DFT results

NTi3Zn (Cmcm) by DFT-r2SCAN -> surface energy of the lowest termination of the easiest face at the N-rich limit 1.85 J/m², work function of the lowest termination of the easiest face at the N-rich limit 4.05 eV
NTi by DFT-r2SCAN -> surface energy of the lowest termination of the easiest face at the N-rich limit 1.52 J/m², work function of the lowest termination of the easiest face at the N-rich limit 2.74 eV
AlZr3N2 (P63/mmc) by DFT-r2SCAN -> surface energy of the lowest termination of the easiest face at the N-rich limit 1.65 J/m², work function of the lowest termination of the easiest face at the N-rich limit 3.34 eV
N10Sc5Zr4 (C2/m) by DFT-r2SCAN -> surface energy of the lowest termination of the easiest face at the N-rich limit 1.31 J/m², work function of the lowest termination of the easiest face at the N-rich limit 2.84 eV
NTi4 (Cmmm) by DFT-r2SCAN -> surface energy of the lowest termination of the easiest face at the N-rich limit 2.09 J/m²
Hf4N2Zn (Cmcm) by DFT-r2SCAN -> surface energy of the lowest termination of the easiest face at the N-rich limit 1.87 J/m², work function of the lowest termination of the easiest face at the N-rich limit 3.73 eV
Hf4N4Y (I4/m) by DFT-r2SCAN -> surface energy of the lowest termination of the easiest face at the N-rich limit 1.50 J/m², work function of the lowest termination of the easiest face at the N-rich limit 2.85 eV
N6Ta3Zr (P2_1/m) by DFT-r2SCAN -> surface energy of the lowest termination of the easiest face at the N-rich limit 1.13 J/m², work function of the lowest termination of the easiest face at the N-rich limit 4.69 eV
Sc3TaN4 (P63/mmc), rich: N by DFT-r2SCAN -> surface energy of the lowest termination of the easiest face at the N-rich limit 2.03 J/m², work function of the lowest termination of the easiest face at the N-rich limit 2.92 eV
N5Zr8 (P-4m2) by DFT-r2SCAN -> surface energy of the lowest termination of the easiest face at the N-rich limit 1.62 J/m²
HfNSc2 (Immm) by DFT-r2SCAN -> surface energy of the lowest termination of the easiest face at the N-rich limit 1.36 J/m², work function of the lowest termination of the easiest face at the N-rich limit 3.28 eV
Hf4N (Pm-3m) by DFT-r2SCAN -> surface energy of the lowest termination of the easiest face at the N-rich limit 1.71 J/m², work function of the lowest termination of the easiest face at the N-rich limit 3.51 eV
HfN4Ta2 (Cmcm) by DFT-r2SCAN -> surface energy of the lowest termination of the easiest face at the N-rich limit 1.54 J/m², work function of the lowest termination of the easiest face at the N-rich limit 3.70 eV
NSc3Sn (Pm-3m) by DFT-r2SCAN -> surface energy of the lowest termination of the easiest face at the N-rich limit 0.76 J/m², work function of the lowest termination of the easiest face at the N-rich limit 3.55 eV
Ti3SnN2 (P63/mmc) by DFT-r2SCAN -> surface energy of the lowest termination of the easiest face at the N-rich limit 1.36 J/m², work function of the lowest termination of the easiest face at the N-rich limit 3.35 eV
GeNZr3 (Cmcm) by DFT-r2SCAN -> surface energy of the lowest termination of the easiest face at the N-rich limit 1.62 J/m², work function of the lowest termination of the easiest face at the N-rich limit 3.77 eV